Computed values

r2SCAN with semicore states gives a Ga atom (bonded to 4 O at 1.83 to 1.87 Å) in amorphous InGaZnO4 (cooled at 270 K/ps) (defect-free, quenched sample 3) (remark: such values missed their lab check; a learned potential made the glass; the sign means little, as η is near 1) a gallium-71 quadrupolar coupling C_Q of -17.1 MHz.

r2SCAN with semicore states gives a Ga atom (bonded to 4 O at 1.80 to 1.87 Å) in In-Ga-Zn oxide (amorphous, 1:1:2 metal atomic ratio) (quenched structure 2, no defects) (remark: such values missed their lab check; a learned potential made the glass; the sign means little, as η is near 1) a gallium-71 quadrupolar coupling C_Q of 14.6 MHz.

r2SCAN gives a Ga atom (bonded to 4 O at 1.83 to 1.88 Å) (the lower in coupling of 2 such) in In-Ga-Zn oxide (amorphous, 1:3:2 metal atomic ratio) (quenched structure 1, no defects) (remark: such values missed their lab check; a learned potential made the glass) a gallium-71 quadrupolar coupling C_Q of -16.0 MHz and an asymmetry η$_Q$ of the quadrupole coupling tensor of 0.36.

HSE06 on r2SCAN geometries gives a Ga atom (bonded to 4 O at 1.81 to 1.86 Å) (the higher in coupling of 2 such) in amorphous In-Ga oxide (In:Ga = 1:1) (defect-free, quenched sample 2) (remark: such values missed their lab check; a learned potential made the glass) a gallium-71 quadrupolar coupling C_Q of 11.7 MHz.

r2SCAN gives a Ga atom (bonded to 4 O; 3.97 Å from the defect) at an O vacancy (charge +2; the missing O was bonded to 2 In and 2 Ga; nearest metals In at 2.1 Å, Ga at 2.4 Å, Ga at 2.5 Å, In at 2.5 Å and Ga at 3.6 Å) in amorphous In-Ga-O with In:Ga = 1:2 (remark: such values missed their lab check; a learned potential made the glass) a gallium-71 quadrupolar coupling C_Q of 18.9 MHz and an asymmetry η$_Q$ of the quadrupole coupling tensor of 0.55.

r2SCAN with semicore states predicts that a Ga atom (bonded to 5 O at 1.83 to 2.17 Å) in In-Ga-Zn oxide (amorphous, 4:2:3 metal atomic ratio) (quenched structure 2, no defects) (remark: such values missed their lab check; a learned potential made the glass) has a gallium-71 quadrupolar coupling C_Q of 14.9 MHz.

LAK on r2SCAN geometries gives a Ga atom (bonded to 4 O at 1.77 to 1.90 Å) in In-Ga-Zn oxide (amorphous, 1:3:6 metal atomic ratio) (quenched structure 4, no defects) (remark: such values missed their lab check; a learned potential made the glass) a gallium-71 quadrupolar coupling C_Q of -15.5 MHz.

r2SCAN gives a Ga atom (bonded to 4 O; 3.90 Å from the defect) (the lower in coupling of 2 such) at an O vacancy holding one H (charge -1; as H on metal; the missing O was bonded to 3 Ga; nearest metals Ga at 1.5 Å, Ga at 1.6 Å, Ga at 2.1 Å, Ga at 2.7 Å and Ga at 3.4 Å) in In-Ga-Zn oxide (amorphous, 1:4:1 metal atomic ratio) (remark: such values missed their lab check; a learned potential made the glass; metals trap two of the electrons, and in HSE06 such forms are almost never as stable as charge +1) a gallium-71 quadrupolar coupling C_Q of 17.1 MHz and an asymmetry η$_Q$ of the quadrupole coupling tensor of 0.84.

r2SCAN predicts that a Ga atom (bonded to 4 O at 1.82 to 1.88 Å) (the 2nd highest in coupling of 3 such) in am-Ga$_2$O$_3$ (quenched structure 4, no defects) (remark: such values missed their lab check; a learned potential made the glass) has a gallium-71 quadrupolar coupling C_Q of -12.4 MHz and an asymmetry η$_Q$ of the quadrupole coupling tensor of 0.48.

HSE06 on r2SCAN geometries gives a Ga atom (bonded to 4 O; 3.75 Å from the defect) at an O vacancy holding two H (charge +2; as one H on metal and a hydroxyl; the missing O was bonded to 3 Ga; nearest metals Ga at 1.8 Å, Ga at 1.9 Å, Ga at 2.2 Å, Ga at 3.4 Å and Ga at 3.7 Å) in amorphous Ga-Zn-O with Ga:Zn = 5:1 (remark: such values missed their lab check; a learned potential made the glass) a gallium-71 quadrupolar coupling C_Q of -18.9 MHz.

r2SCAN with semicore states predicts that a Ga atom (bonded to 5 O at 1.86 to 2.12 Å) in In-Ga-Zn oxide (amorphous, 10:1:1 metal atomic ratio) (quenched structure 1, no defects) (remark: such values missed their lab check; a learned potential made the glass) has a gallium-71 quadrupolar coupling C_Q of -23.4 MHz.

LAK on r2SCAN geometries gives a Ga atom (bonded to 4 O; 3.99 Å from the defect) at an O vacancy (charge +2; the missing O was bonded to 1 In and 3 Zn; nearest metals Zn at 2.2 Å, Zn at 2.6 Å, In at 2.7 Å, Zn at 2.7 Å and Zn at 3.3 Å) in In-Ga-Zn oxide (amorphous, 3:1:1 metal atomic ratio) (remark: such values missed their lab check; a learned potential made the glass) a gallium-71 quadrupolar coupling C_Q of -18.8 MHz.

r2SCAN predicts that a Ga atom (bonded to 4 O; 3.94 Å from the defect) at an O vacancy holding two H (charge +2; as one H on metal and a hydroxyl; the missing O was bonded to 1 In, 1 Ga and 2 Zn; nearest metals Zn at 1.7 Å, Ga at 2.0 Å, Zn at 2.1 Å, In at 3.0 Å and Ga at 3.4 Å) in In-Ga-Zn oxide (amorphous, 3:1:2 metal atomic ratio) (remark: such values missed their lab check; a learned potential made the glass; includes a lasting rearrangement of the glass) has a gallium-71 quadrupolar coupling C_Q of -18.4 MHz and an asymmetry η$_Q$ of the quadrupole coupling tensor of 0.72.

LAK on r2SCAN geometries gives a Ga atom (bonded to 4 O at 1.83 to 1.93 Å) in In-Ga-Zn oxide (amorphous, 2:2:1 metal atomic ratio) (quenched structure 2, no defects) (remark: such values missed their lab check; a learned potential made the glass) a gallium-71 quadrupolar coupling C_Q of 17.0 MHz.

LAK on r2SCAN geometries gives a Ga atom (bonded to 5 O at 1.85 to 2.28 Å) in In-Ga-Zn oxide (amorphous, 2:1:1 metal atomic ratio) (quenched structure 4, no defects) (remark: such values missed their lab check; a learned potential made the glass) a gallium-71 quadrupolar coupling C_Q of 24.1 MHz.

HSE06 on r2SCAN geometries predicts that a Ga atom (bonded to 5 O at 1.85 to 2.05 Å) in In-Ga-Zn oxide (amorphous, 1:2:1 metal atomic ratio) (quenched structure 4, no defects) (remark: such values missed their lab check; a learned potential made the glass) has a gallium-71 quadrupolar coupling C_Q of 17.0 MHz.

r2SCAN predicts that a Ga atom (bonded to 4 O; 3.29 Å from the defect) at an O vacancy holding one H (charge -1; as H on metal; the missing O was bonded to 1 Ga and 3 Zn; nearest metals Ga at 1.5 Å, Zn at 1.7 Å, Zn at 1.8 Å, Zn at 2.0 Å and Ga at 3.3 Å) in amorphous Ga-Zn-O with Ga:Zn = 1:1 (remark: such values missed their lab check; a learned potential made the glass; metals trap two of the electrons, and in HSE06 such forms are almost never as stable as charge +1) has a gallium-71 quadrupolar coupling C_Q of -24.8 MHz and an asymmetry η$_Q$ of the quadrupole coupling tensor of 0.33.

LAK on r2SCAN geometries predicts that a Ga atom (bonded to 4 O; 3.32 Å from the defect) at interstitial H (charge -1; as H on metal; nearest metals Zn at 1.7 Å, In at 1.8 Å, Zn at 2.6 Å, Ga at 3.2 Å and Zn at 3.2 Å) in In-Ga-Zn oxide (amorphous, 1:1:4 metal atomic ratio) (remark: such values missed their lab check; a learned potential made the glass; usually not the lowest form at this charge; the sign means little, as η is near 1) has a gallium-71 quadrupolar coupling C_Q of -13.8 MHz.

r2SCAN gives a Ga atom (bonded to 4 O; 2.44 Å from the defect) at interstitial H (charge +1; as a hydroxyl; nearest metals Ga at 2.4 Å, Zn at 2.5 Å, Zn at 2.6 Å, Zn at 3.1 Å and Ga at 3.2 Å) in amorphous In-Ga-Zn oxide (In:Ga:Zn = 5:1:3) (remark: such values missed their lab check; a learned potential made the glass; includes a lasting rearrangement of the glass) a gallium-71 quadrupolar coupling C_Q of 12.4 MHz and an asymmetry η$_Q$ of the quadrupole coupling tensor of 0.45.

LAK on r2SCAN geometries gives a Ga atom (bonded to 4 O at 1.81 to 1.90 Å) (the lower in coupling of 2 such) in amorphous In-Ga-O with In:Ga = 3:1 (quenched structure 2, no defects) (remark: such values missed their lab check; a learned potential made the glass) a gallium-71 quadrupolar coupling C_Q of -11.2 MHz.

LAK on r2SCAN geometries predicts that a Ga atom (bonded to 4 O; to 5 O without the defect; 3.85 Å from the defect) at an O vacancy (charge 0; the missing O was bonded to 1 In and 3 Zn; nearest metals In at 1.5 Å, Zn at 1.5 Å, Zn at 2.4 Å, Zn at 2.9 Å and In at 3.5 Å) in In-Ga-Zn oxide (amorphous, 5:1:6 metal atomic ratio) (remark: such values missed their lab check; a learned potential made the glass; it may ionize in a larger cell) has a gallium-71 quadrupolar coupling C_Q of 23.5 MHz.